Formula	Space group	Theory	Remark	ΔHf [eV atom⁻¹]
HgGePAs	I212121	hybrid DFT (HSE06)	doubtful: it includes the strain energy of another functional's geometry	0.0